{"formula": "A-lanthanum(III) oxide", "case": "nitrogen incorporated on the oxygen sublattice neighboring silicon incorporated on the lanthanum sublattice, charge +3, at a 4-fold site of O, C1 symmetry, atom: the defect's N, with 1 O, 1 Si and 2 La as neighbours", "xc": "DFT (r2SCAN)", "single-atom spring constant k_max along the stiffest direction with all other atoms clamped [eV/Å²]": 35.1, "intermediate principal value of the onsite force-constant tensor Φ_ii (all other atoms clamped) [eV/Å²]": 18.3, "lowest eigenvalue of the single-atom Hessian (all other atoms frozen) [eV/Å²]": 3.47}